HSE06 hybrid DFT predicts that a neutral Sn-on-Ti antisite in a sheet of ZrTiSnS6 (36-atom cell) has a calculated largest E<sub>g</sub> near the Fermi energy of 1.525 eV and a calculated E<sub>gap</sub> (HOMO-LUMO) of 1.525 eV.

r2SCAN meta-GGA predicts that the (001) surface plane of cubic Cr (Pm-3n, cubic) (d<sub>slab</sub> = 6.2 Å) has an electronic density of states near the Fermi level (within about 0.2 eV) of 1.079 states/eV per atom.

PBEsol+D3(BJ) predicts that monoclinic Al<sub>5</sub>P<sub>3</sub>As<sub>2</sub> (Cm, monoclinic) (remark: doubtful: it includes the strain energy of another functional's geometry) has an E<sub>form</sub> of -0.44 eV per atom.

HSE06 hybrid DFT predicts that tetragonal SrRuGa (P4/nmm, tetragonal) has a calculated bandgap of 0.00 eV.

HSE03 gives the (010) surface of YScN2 (C2/m) (14.9 Å film) a calculated minimum direct band gap of 1.074 eV.

HSE06 hybrid DFT gives the Se<sub>Si</sub> defect in post-perovskite MgSiO<sub>3</sub> (8.33% Se doping) a calculated largest E<sub>g</sub> near the Fermi energy of 4.281 eV and a calculated E<sub>gap</sub> (HOMO-LUMO) of 4.281 eV. In experiments on undoped MgSiO3 (enstatite, Pbca), the band gap is 8.8 eV (300 K, normal-incidence specular reflectance).

PET-OMat-S (machine-learned potential) gives the Ga<sub>Al</sub><sup>×</sup> defect in monoclinic GaAlS<sub>2</sub>Se (Cm, monoclinic) (30-atom supercell, referenced to the pure elements) an energy of formation of 0.89 eV.

EV93 predicts that the (100) surface plane of triclinic Pd<sub>8</sub>GaTe<sub>2</sub> (P-1, triclinic) (d<sub>slab</sub> = 8.1 Å) (remark: doubtful: the cells may differ in a second way, such as a distortion that only some of them made, so their differences needn't come from the stated change) has an electron work function of 4.14 eV.

HSE06 hybrid DFT gives the (100) surface plane of tetragonal Ta<sub>4</sub>Co<sub>5</sub> (I4/mmm, tetragonal) (d<sub>slab</sub> = 16.0 Å) an electron work function of 3.88 eV.

DFT (PBEsol) predicts that the N<sub>O</sub> defect (site 3 of 3) in β-Li<sub>3</sub>PO<sub>4</sub> (1 of 16 replaced) has a total spin moment per cell of 0.999 μ_B and a max. atomic spin moment m<sub>s</sub> of 0.518 μ_B.

r2SCAN+SOC gives Ta substituting for Nb in Zr5NbCN5 (P4/mmm) (1 in 4) an electronic density of states near the Fermi level (within about 0.4 eV) of 0.278 states/eV per atom.

DFT (PBEsol) gives Ni3InBi (P-6m2) a lowest optical phonon frequency at Γ (imaginary shown as negative) of 62.46 1/cm.

r2SCAN meta-GGA predicts that the (11-20) surface plane of hexagonal La<sub>2</sub>AuZnSi<sub>2</sub> (P-6m2, hexagonal) (d<sub>slab</sub> = 4.3 Å) has an electronic density of states near the Fermi level (within about 0.2 eV) of 0.847 states/eV per atom.

DFT (PBEsol) gives a neutral Ge-on-Si antisite in Ge9Si (I-4) (40-atom cell, Si-rich) an energy of formation of -0.03 eV.

MACE-MPA-0 (machine-learned potential) gives the N<sub>O</sub> defect (site 3 of 4) in monoclinic Ti<sub>6</sub>O<sub>7</sub> (C2/m, monoclinic) (1 of 14 replaced) a substitution energy E<sub>sub</sub> of 2.62 eV.

DFT-LDA predicts that the S<sub>O</sub> defect in cubic Hf<sub>3</sub>ZrO (Pm-3m, cubic) (1 of 8 replaced) has an electronic density of states near the Fermi level (within about 0.4 eV) of 0.786 states/eV per atom.

DFT-LDA predicts that trigonal KMnSbI<sub>6</sub> (P312, trigonal) has an electron effective mass of 1.72 m_e.

r2SCAN+SOC predicts that monoclinic W<sub>2</sub>Ru<sub>3</sub>Ir<sub>3</sub> (Pm, monoclinic) has an electronic density of states near the Fermi level (within about 0.4 eV) of 0.513 states/eV per atom.

r2SCAN meta-GGA gives the Au<sub>Zr</sub> defect in rhombohedral Al<sub>4</sub>Zr<sub>2</sub>C<sub>5</sub> (R-3m, rhombohedral) (1 of 8 replaced) a substitution energy E<sub>sub</sub> of 7.16 eV.

r2SCAN meta-GGA predicts that the V<sub>Se</sub><sup>×</sup> defect (site 3 of 4) in monoclinic RbCrSnSe<sub>4</sub> (Pm, monoclinic) (supercell of 28 atoms) has an average outward breathing displacement of the defect's nearest neighbours of 0.032 angstrom and a largest atomic shift in the host crystal of 0.242 angstrom.

vdW-DF predicts that the V<sub>Li</sub><sup>×</sup> defect (site 1 of 6) in monoclinic Li<sub>3</sub>TaO<sub>4</sub> (P2/c, monoclinic) (48-atom supercell, referenced to the pure elements) (remark: doubtful: it includes the strain energy of another functional's geometry) has an energy of formation of 5.01 eV.

PET-OMat-S (machine-learned potential) gives monoclinic Mg<sub>2</sub>Ni<sub>10</sub>As<sub>3</sub>P (C2, monoclinic) a Hill-averaged shear modulus G<sub>H</sub> of 44.21 GPa, an aggregate Young's modulus Y (VRH) of 119.8 GPa, a max. Γ phonon freq. (computed cell) of 403.8 1/cm, a MgNi<sub>5</sub>P<sub>2</sub>–MgNi<sub>5</sub>As<sub>2</sub> mixing energy (Immm endmembers as reference) of 2.991 meV per atom, a Poisson's ratio (Voigt–Reuss–Hill average) of 0.354 and a polycrystalline longitudinal sound velocity of 5.295 km/s.

CAM-B3LYP gives the V<sub>Gd</sub><sup>×</sup> defect (5-fold site) in monoclinic Gd<sub>2</sub>Cl<sub>3</sub> (C2/m, monoclinic) (supercell of 30 atoms) a calculated largest E<sub>g</sub> near the Fermi energy of 3.078 eV, a calculated E<sub>gap</sub> (HOMO-LUMO) of 3.078 eV, a total spin moment per cell of 80 μ_B and a max. atomic spin moment m<sub>s</sub> of 7.140 μ_B. In the lab, undoped Gd2Cl3 (C2/m) shows a band gap of 0.85 eV (from slope of log resistivity vs 1/T, resistivity versus temperature).

r2SCAN meta-GGA gives the (11-20) surface plane of trigonal LaIrCoO<sub>6</sub> (P312, trigonal) (d<sub>slab</sub> = 5.0 Å) a nearest-neighbor distance averaged over all atoms of 1.868 angstrom, a film thickness measured between the outermost atomic centers of 5.971 angstrom and a smallest interatomic separation of 1.710 angstrom.